Calculated properties

Crystal  Space group  Case  Theory  Remark  Result  experiment
hexagonal MoSe2  P-6m2  -  r2SCAN+rVV10 shifted to the HSE06 gap  -  refractive index at 589 nm (across c) 4.52; refractive index at 589 nm (along c) 3.06  MoSe2 (2H, P63/mmc): refractive index = 4.22 (single crystal, in the basal plane, 77 K, long-wavelength limit, n-type), refractive index = 3.26 (at 400 nm, Kramers-Kronig reflectivity)
CaScPt2Al  I-4m2  -  r2SCAN  -  absorption of a small sphere in water (400 to 700 nm) 21 μm²/μm³; absorption of a small sphere in water (700 to 1350 nm) 8.0 μm²/μm³  -
C12H18MoN6O3  R-3  -  r2SCAN+rVV10  -  quadrupole coupling size (O) 1.72 MHz; highest NQR line (O) 0.510 MHz  -
tetragonal MnCr4V5  P4/mmm  -  r2SCAN  -  magnetic moment 0.28 μB per atom  -
triclinic C4H14MnN8O6  P-1  -  HSE06  -  calculated band gap 2.14 eV  -
hexagonal Ga3AuLa3Ge2  P-62m  -  r2SCAN  -  absorption of a small sphere in water (400 to 700 nm) 12 μm²/μm³; absorption of a small sphere in water (700 to 1350 nm) 3.8 μm²/μm³  -
TaCuSi  Pnma  -  r2SCAN  -  mean Bader basin volume (Ta) 14.4 Å³; mean Bader basin volume (Cu) 12.2 Å³; mean Bader basin volume (Si) 14.7 Å³  -
orthorhombic Sn3SbF9  Pbcm  -  r2SCAN  -  bulk over shear modulus 1.66; longitudinal sound speed 2.55 km/s; transverse sound speed 1.47 km/s; mean sound speed 1.63 km/s; Debye temperature 188 K; minimum lattice thermal conductivity 0.45 W/(m K)  -
RhPdGe2  Pmn21  -  r2SCAN  -  formation energy -0.51 eV per atom  -
CaHfO3  R-3  -  r2SCAN  -  shear modulus 65.4 GPa; Young's modulus 170 GPa; Poisson ratio 0.30; density 6.56 g/cm³; hydrostatic bulk modulus 137 GPa; universal anisotropy index 0.42  -
monoclinic Zn2Pt3Sc2  C2/m  -  r2SCAN  -  nearest neighbours (Pt–Zn) 2.54 Å; nearest neighbours (Sc–Pt) 2.71 Å  -
tetragonal Ag4Cu3  I4/mmm  -  r2SCAN  -  volume 14.8 Å³ per atom  -
La3Mg2Pt2AuIn  Amm2  -  r2SCAN  metallic, and in good metals electrons carry most of the heat  bulk over shear modulus 2.82; longitudinal sound speed 3.56 km/s; transverse sound speed 1.75 km/s; mean sound speed 1.96 km/s; Debye temperature 202 K; minimum lattice thermal conductivity 0.47 W/(m K)  -
Sn2SeBrCl  P2/c  -  r2SCAN+rVV10  -  electron effective mass 0.35 electron masses  -
monoclinic Bi4As3Te  Pm  -  r2SCAN+rVV10  -  electrons per atom (filled shells, Bi 6s) 1.9; band centre from the Fermi level (filled shells, Bi 6s) -11.34 eV; electrons per atom (filled shells, Bi 6p) 2.7; band centre from the Fermi level (filled shells, Bi 6p) -3.83 eV; electrons per atom (filled shells, As 4s) 1.8; band centre from the Fermi level (filled shells, As 4s) -10.98 eV  -
rhombohedral PdIr2Ni  R-3m  -  r2SCAN  -  quadrupole coupling size (Pd) 34.0 MHz; highest NQR line (Pd) 10.2 MHz  -
rhombohedral ZnCo4Hf3  R-3m  -  r2SCAN  -  interband ε2 (0.5 eV) 53; interband ε2 (0.75 eV) 26; interband ε2 (1 eV) 14; interband ε2 (1.25 eV) 12; interband ε2 (1.5 eV) 16; interband ε2 (2 eV) 18  -
monoclinic Pu2C2I  C2/c  -  r2SCAN  -  volume 21.1 Å³ per atom  -
hexagonal GaAg2Sr  P6_3/mmc  -  r2SCAN  -  absorption of a small sphere in water (400 to 700 nm) 42 μm²/μm³; absorption of a small sphere in water (700 to 1350 nm) 4.1 μm²/μm³  -
tetragonal Pd4MgSc3  I4/mmm  -  r2SCAN  -  resistivity times mean free path along worst axis 10.3 ×10⁻¹⁶ Ω m²  -
trigonal HfSc3C2Se2  P3m1  -  r2SCAN  -  field gradient Vzz (Hf) 4.66 ×10²¹ V/m²; field gradient's asymmetry (Hf) 0.00; quadrupole coupling size (Hf) 380 MHz; highest NQR line (Hf) 81.4 MHz  -
NiCr3(SO4)6  R3  -  r2SCAN+U  -  shear modulus 41.1 GPa; Young's modulus 101 GPa; Poisson ratio 0.23; density 3.12 g/cm³; hydrostatic bulk modulus 61.0 GPa; universal anisotropy index 0.38  -
tetragonal SnCd2S4  I-4  -  r2SCAN+rVV10  -  electron effective mass 0.22 electron masses  -
tetragonal Ru5WY2B2  P4/mbm  99Ru Mössbauer spectrum  r2SCAN  -  mean isomer shift against Ru metal -0.16 mm/s  -